A Hf atom (in C4H13HfN2O; bonded to O and 2 N, and to 3 O of the surface) of the adsorbed product of the step O-Hf(NMe2)3* + H2O → O-Hf(NMe2)2(OH)* + HNMe2 (earlier: Hf(NMe2)4 binds at O-H and loses NMe2 as HNMe2) on hydroxylated hexagonal La2O3(0001) (10.0 OH/nm²) (θ = 0.83 nm⁻²) was studied in r2SCAN ΔSCF on r2SCAN+rVV10 geometries (remark: not checked against measurements; one of several forms of this termination; the surface is metastable, as it has a lower form; the product may have lower forms; less sure for a transition metal in a compound), where its initial-state part of the Hf 4f7/2 binding-energy shift relative to Hf bonded to 4 N in gaseous Hf(NMe2)4 equals -0.63 eV.